Calculated properties

r2SCAN+rVV10 gives Pt(111) in contact with α-cristobalite-type SiO₂(111) an interface spacing of 2.91 Å.
r2SCAN+rVV10 gives Sn(100) in contact with YF₃(010) an interface spacing of 2.86 Å.
r2SCAN+rVV10 gives Sb(0001) in contact with MgF₂(101) an interface spacing of 2.84 Å.
r2SCAN+rVV10 predicts that RuAl(110) on LiAlO2(100) (γ-LiAlO2 structure) has an interface spacing of 2.19 Å.
r2SCAN+rVV10 gives Ag(001) in contact with Sr-terminated SrVO₃(001) an interface spacing of 3.09 Å.
r2SCAN+rVV10 gives Sn(100) on SiO2(001) (α-cristobalite structure) an interface spacing of 2.95 Å.
r2SCAN+rVV10 gives Zn(0001) in contact with α-cristobalite-type SiO₂(001) an interface spacing of 2.72 Å.
r2SCAN+rVV10 gives monolayer PtSe2 on Bi(01-12) an interface distance d of 3.113 Å.